crystal; space group; case; theory; remark; result
GaZn2Ag; P4/mmm; -; PBEsol; -; min. optical phonon freq. at Γ (imag. as negative) 88.16 cm⁻¹
VWN2; P3m1; -; mBEEF; -; electronic density of states near the Fermi level (within about 0.4 eV) 0.424 states/eV per atom
CoLaPoO6; P312; (11-20) facet, 10.4 Å film; r²SCAN; -; net magnetic moment μ 0.11 μB/atom
Cu3Ag2Co; P-3m1; (11-20) facet, 8.0 Å film; HSE12s; doubtful: the cells may be in different spin or electronic states, so their differences needn't come from the stated change; "electronic density of states near the Fermi level (within about 0.2 eV) 0.291 states/eV per atom; spin polarization around the Fermi energy 0.20 %; largest single-site spin moment (m_max) 2.604 Bohr magnetons"
GaVTa; Imma; -; PBEsol; -; bulk modulus K 195 GPa
AgLi3Sr4Te4F4; I-42m; -; r²SCAN; -; mean atomic volume 22.3 Å³ per atom
Pd9Y2La; P4/mmm; Ni dopant on a Pd site (site 2 of 4), 1 in 18; PBEsol; -; substitutional energy 1.02 eV
PtV15; Pm-3m; -; rMS-RPBEl; -; electronic density of states near the Fermi level (within about 0.4 eV) 1.352 states/eV per atom